DFT results

Han purple (BaCuSi2O6) (I41/acd); r2SCAN; bulk modulus K: 88 GPa
intermetallic CaAgZn (C2/m); r2SCAN; bulk modulus K: 53 GPa
intermetallic MnRu6Al5 (Cmmm); r2SCAN; bulk modulus K: 221 GPa
ScZr3Sb2 (scandium zirconium antimonide) (P4mm); r2SCAN; bulk modulus K: 102 GPa
RbUO3Br (P21/m); r²SCAN+rVV10; bulk modulus K: 31 GPa
LiSc2Te3 (lithium scandium telluride) (Immm); r2SCAN; bulk modulus K: 49 GPa
Ba6As3O2 (I4/mmm); r²SCAN+rVV10; bulk modulus K: 41 GPa
HfCuSiAs (P4/nmm); r²SCAN+rVV10; bulk modulus K: 141 GPa
intermetallic Co4Zn (I4/m); r2SCAN; bulk modulus K: 187 GPa
Nd2Te5 (neodymium telluride) (Cmcm); r²SCAN+rVV10; bulk modulus K: 48 GPa
BiAsTe3 (P21/m); r²SCAN+rVV10; bulk modulus K: 30 GPa
RbTb2Ag3Te5 (rubidium terbium silver telluride) (Cmcm); r²SCAN+rVV10; bulk modulus K: 37 GPa